compound; symmetry; system; functional; remark; result
Ir2NbVO8; Pmmm; Cl substituting for O (next to 1 Ir and 2 Nb), 1 in 16; AM05; -; "near-Fermi-level density of states (DOS, window half-width ≈ 0.4 eV) 0.449 states/eV per atom; spin polarisation of the electronic states near the Fermi level 25.37 %; net magnetic moment of the simulation cell (spin only) 1.236 μB; maximum local spin moment 0.813 μB"
Mo₃NbS₄Se₄; Pm; neutral S monovacancy (site 1 of 4), 24-atom simulation cell; optB88-vdW; -; near-Fermi-level density of states (DOS, window half-width ≈ 0.4 eV) 0.180 states/eV per atom
CuBiOTe; P4/nmm; P substituting for Te, 1 in 8; PBE; -; near-Fermi-level density of states (DOS, window half-width ≈ 0.4 eV) 0.180 states/eV per atom
zirconium nitride (ZrN); I4/mmm; substitutional C on the N site, doped with 25% carbon and biaxially strained by -3% in the (001) plane; PBE; -; near-Fermi-level density of states (DOS, window half-width ≈ 0.4 eV) 0.267 states/eV per atom
Be₄PdZn; F4̄3m; substitutional Al on the Zn site, 1 out of 4; LDA; -; near-Fermi-level density of states (DOS, window half-width ≈ 0.4 eV) 0.135 states/eV per atom
Au₂P₂Pb; Cmcm; substitutional Mg on the Au site (2-fold site), 1 out of 12; PBEsol; -; near-Fermi-level density of states (DOS, window half-width ≈ 0.4 eV) 0.310 states/eV per atom
Ge2Si2C; Cm; Sb substituting for Ge (next to 4 Ge), 1 in 12; PBE; -; near-Fermi-level density of states (DOS, window half-width ≈ 0.4 eV) 0.195 states/eV per atom
FeMnPd₆; Fm3̄m; -; PBE; -; "near-Fermi-level density of states (DOS, window half-width ≈ 0.4 eV) 0.866 states/eV per atom; spin polarisation of the electronic states near the Fermi level -27.80 %; maximum local spin moment 3.925 μB"
AgLi₃; Fm3̄m; neutral Li antisite on the Ag site, 32-atom simulation cell; WC; -; near-Fermi-level density of states (DOS, window half-width ≈ 0.4 eV) 0.370 states/eV per atom
BCLa; I4mm; neutral C monovacancy, 24-atom simulation cell; r2SCAN; -; near-Fermi-level density of states (DOS, window half-width ≈ 0.4 eV) 0.373 states/eV per atom
BiGaInSb; R3m; -; RPBE; doubtful; near-Fermi-level density of states (DOS, window half-width ≈ 0.4 eV) 0.127 states/eV per atom
tungsten phosphide (WP); P6̄m2; -; PBEsol; -; near-Fermi-level density of states (DOS, window half-width ≈ 0.4 eV) 0.380 states/eV per atom
Pt₂SSe₂Te; P3m1; neutral Pt monovacancy (next to 6 Se), 24-atom simulation cell; r2SCAN+D3(BJ); -; near-Fermi-level density of states (DOS, window half-width ≈ 0.4 eV) 0.302 states/eV per atom
AsClFe₂; -; substitutional Te on the Cl site in a sheet, 25% Te doping; PBEsol; -; "near-Fermi-level density of states (DOS, window half-width ≈ 0.4 eV) 0.621 states/eV per atom; spin polarisation of the electronic states near the Fermi level 1.98 %; net magnetic moment of the simulation cell (spin only) 16.21 μB; maximum local spin moment 2.238 μB"
dimolybdenum carbide (Mo₂C); Pbcn; -; PBEsol; -; near-Fermi-level density of states (DOS, window half-width ≈ 0.4 eV) 0.560 states/eV per atom
Sn2GeSi5; R3m; -; r2SCAN+SOC; -; near-Fermi-level density of states (DOS, window half-width ≈ 0.4 eV) 0.042 states/eV per atom
AlCNb₂ MAX phase; -; substitutional Zn on the Al site, 1 out of 8; PBE; -; near-Fermi-level density of states (DOS, window half-width ≈ 0.4 eV) 0.386 states/eV per atom
B₈Sc₃Y; P6/mmm; neutral B monovacancy (site 2 of 2), 24-atom simulation cell; LDA; -; near-Fermi-level density of states (DOS, window half-width ≈ 0.4 eV) 0.343 states/eV per atom
HfNTi; Pmn2₁; neutral Hf monovacancy, 24-atom simulation cell; PBE; -; near-Fermi-level density of states (DOS, window half-width ≈ 0.4 eV) 0.618 states/eV per atom
GePb₂Sn; Pmm2; -; revTPSS; -; near-Fermi-level density of states (DOS, window half-width ≈ 0.4 eV) 0.232 states/eV per atom
AgAu; P4/mmm; -; PBEsol; -; "near-Fermi-level density of states (DOS, window half-width ≈ 0.4 eV) 0.262 states/eV per atom; VRH shear modulus G 35.02 GPa; VRH Young's modulus 97.35 GPa; alloy formation energy referenced to the Fm3̄m phases of gold and silver -62.97 meV atom⁻¹"
CNTaTi; R3m; -; AM05; -; near-Fermi-level density of states (DOS, window half-width ≈ 0.4 eV) 0.325 states/eV per atom
GeNbSi₃Ti₃; Pm; neutral H at an interstitial site, 32-atom simulation cell; PBE; -; near-Fermi-level density of states (DOS, window half-width ≈ 0.4 eV) 0.539 states/eV per atom
MoSi₄W; Cmme; neutral W monovacancy, 36-atom simulation cell; optB88-vdW; -; near-Fermi-level density of states (DOS, window half-width ≈ 0.4 eV) 0.139 states/eV per atom